Calculated properties

DD-PBE0 run on H_i in a-Ga-Zn-O (Ga:Zn = 1:2), 156-atom sample no. 6, Fermi level at the conduction band minimum, against ½H2 (remark: a learned potential made the glass; not checked against measurements) finished: formation energy at the most stable site in charge state +1 = -0.07 eV, defect formation energy at the lowest-energy site (q = -1, only the hydride counted for q = -1) = -0.68 eV
HSE06 (relaxed in HSE06) run on vacant O site in amorphous Ga–Zn oxide (Ga:Zn = 1:5), 150-atom sample no. 6, Fermi level at the conduction band minimum, against ½O2 (remark: a learned potential made the glass; not checked against measurements) finished: formation energy at the most stable site in charge state 0 = 2.71 eV
HSE06 (relaxed in HSE06) run on interstitial hydrogen in amorphous indium gallium zinc oxide (In:Ga:Zn = 1:1:2), 162-atom sample no. 5, Fermi level at the conduction band minimum, against ½H2 (remark: a learned potential made the glass; not checked against measurements; includes a lasting rearrangement of the glass) finished: defect formation energy at the lowest-energy site (q = -1, OH beside two trapped electrons) = 0.46 eV
HSE06 (relaxed in HSE06) run on an O vacancy in amorphous In-Ga-Zn oxide (In:Ga:Zn = 2:1:3), mean over samples, Fermi level at the conduction band minimum, against ½O2 (remark: a learned potential made the glass; not checked against measurements) finished: formation energy at the most stable site in charge state +2 = 1.63 eV, formation energy at the most stable site in charge state 0 = 2.48 eV
DD-PBE0 run on an O vacancy in amorphous In-Ga-Zn oxide (In:Ga:Zn = 10:1:1), 177-atom sample no. 3, Fermi level at the conduction band minimum, against ½O2 (remark: a learned potential made the glass; not checked against measurements) finished: formation energy at the most stable site in charge state 0 = 2.29 eV
HSE06 (relaxed in HSE06) run on interstitial hydrogen in amorphous indium gallium zinc oxide (In:Ga:Zn = 2:1:1), 171-atom sample no. 7, Fermi level at the conduction band minimum, against ½H2 (remark: a learned potential made the glass; not checked against measurements) finished: formation energy at the most stable site in charge state +1 = -1.15 eV, defect formation energy at the lowest-energy site (q = -1, only the hydride counted for q = -1) = 0.60 eV
r2SCAN meta-GGA run on V_O in amorphous In-Ga-Zn-O (In:Ga:Zn = 1:1:4 at. ratio), 156-atom sample no. 1, Fermi level at the conduction band minimum, against ½O2 (remark: a learned potential made the glass; not checked against measurements) finished: formation energy at the most stable site in charge state +2 = 2.00 eV, formation energy at the most stable site in charge state 0 = 2.48 eV
r2SCAN meta-GGA run on H_i in a-Ga-Zn-O (Ga:Zn = 2:1), 168-atom sample no. 4, Fermi level at the conduction band minimum, against ½H2 (remark: a learned potential made the glass; not checked against measurements; includes a lasting rearrangement of the glass) finished: defect formation energy at the lowest-energy site (q = -1, OH beside two trapped electrons) = 0.27 eV
HSE06 hybrid DFT run on interstitial H in amorphous In-Ga oxide (In:Ga = 3:1), 180-atom sample no. 7, Fermi level at the conduction band minimum, against ½H2 (remark: a learned potential made the glass; not checked against measurements; the trap may ionise in a larger cell; includes a lasting rearrangement of the glass) finished: defect formation energy at the lowest-energy site (q = -1, OH beside two trapped electrons) = 0.54 eV
DD-PBE0 run on H_i in a-In-Ga-O (In:Ga = 1:1), 180-atom sample no. 5, Fermi level at the conduction band minimum, against ½H2 (remark: a learned potential made the glass; not checked against measurements; includes a lasting rearrangement of the glass) finished: defect formation energy at the lowest-energy site (q = -1, OH beside two trapped electrons) = -0.15 eV
HSE06 (relaxed in HSE06) run on V_O in amorphous In-Ga-Zn-O (In:Ga:Zn = 5:1:3 at. ratio), 168-atom sample no. 4, Fermi level at the conduction band minimum, against ½O2 (remark: a learned potential made the glass; not checked against measurements) finished: formation energy at the most stable site in charge state 0 = 2.59 eV
DD-PBE0 run on vacant O site in amorphous Ga–Zn oxide (Ga:Zn = 5:1), 174-atom sample no. 1, Fermi level at the conduction band minimum, against ½O2 (remark: a learned potential made the glass; not checked against measurements; corrected for the glass's own relaxation) finished: formation energy at the most stable site in charge state +2 = 4.36 eV